First-principles data

- Ti<sub>2</sub>Ir [#139], neutral Va<sub>Ir</sub> defect, 27 atoms per supercell: MS-PBEl D(E) averaged from about 0.4 eV below to about 0.4 eV above E<sub>F</sub> 0.686 states/eV per atom
- TaNb<sub>5</sub>Ir<sub>2</sub> [#115]: BEEF-vdW D(E) averaged from about 0.4 eV below to about 0.4 eV above E<sub>F</sub> 0.757 states/eV per atom
- Ba<sub>2</sub>Rh<sub>3</sub>IrSn<sub>4</sub> [#115], neutral Va<sub>Rh</sub> defect (4-fold site), 30 atoms per supercell: PBEsol D(E) averaged from about 0.4 eV below to about 0.4 eV above E<sub>F</sub> 0.615 states/eV per atom
- Pt<sub>3</sub>TeS<sub>3</sub>Se<sub>2</sub> [#156], neutral F<sub>i</sub> defect, 36 atoms per supercell: LDA D(E) averaged from about 0.4 eV below to about 0.4 eV above E<sub>F</sub> 0.191 states/eV per atom
- Sc<sub>3</sub>Ni<sub>4</sub>Ge<sub>2</sub>Si<sub>2</sub> [#71], Cu<sub>Ni</sub> defect, 12.5% Cu doping: PBEsol D(E) averaged from about 0.4 eV below to about 0.4 eV above E<sub>F</sub> 0.503 states/eV per atom
- body-centered cubic gold: WC D(E) averaged from about 0.4 eV below to about 0.4 eV above E<sub>F</sub> 0.287 states/eV per atom
- LaPdZn [P31m], Y substituting for La, 1 in 9: r2SCAN+SOC D(E) averaged from about 0.4 eV below to about 0.4 eV above E<sub>F</sub> 0.645 states/eV per atom
- Ti2Ni [Fd-3m]: optB88-vdW D(E) averaged from about 0.4 eV below to about 0.4 eV above E<sub>F</sub> 1.500 states/eV per atom